Q: What does DFT (PBEsol) give for VCoGe [P-43m, No. 215]?
A: The density of states within about 0.4 eV of the Fermi level is 0.542 states/eV per atom and the energy relative to the F-43m order is 285.7 meV/atom.

Task: estimate the r2SCAN meta-GGA result for TiReS4 [P-3m1, No. 164] (P = 4 GPa).
Answer: density of states within about 0.4 eV of the Fermi level 0.492 states/eV per atom, spin polarisation near the Fermi level 31.11 % and largest spin moment on one atom 0.552 μB